DFT results

gas-phase ion-pair formation e⁻ + ScH(NHMe)2 → ScH(NHMe)⁻ + NHMe⁺ (rearranged) + e⁻ | CCSD(T)//ωB97X-D3(BJ) (remark: not checked against measurements; spin-contaminated) | 0 K thermochemical threshold energy: 9.42 eV